compound  system  method  remark  result
interstitial H in amorphous In-Si oxide (In:Si = 5:1)  155-atom sample no. 2, Fermi level at the conduction band minimum, against ½H2  HISS  a learned potential made the glass; not checked against measurements; includes a lasting rearrangement of the glass  E_form at the most stable site (OH beside 2 trapped e⁻, q = -1) -0.67 eV
a-In-Ge-O (In:Ge = 5:1) containing an H_i defect  155-atom sample no. 4, Fermi level at the conduction band minimum, against ½H2  HSE06  a learned potential made the glass; not checked against measurements  formation energy E^f[X^q] of the lowest-energy site, q = +1 -1.40 eV; minimum E_form over sites (q = -1, non-hydride structures omitted at q = -1) 0.78 eV